One Kr atom in low-density amorphous SiO₂ (at the saddle point of the hop through one cell's limiting aperture, a ring window of 9 Si and 9 O atoms, centered 2.58 Å from the closest atom of the undeformed glass, nearest contact Kr–O 2.88 Å) was studied in r²SCAN+rVV10 (remark: the glass is a bond-switching model), where its Kr Bader charge equals 0.02 e, its maximum displacement d_max of any glass atom equals 0.32 Å and its distortion energy of the glass matrix equals 0.17 eV.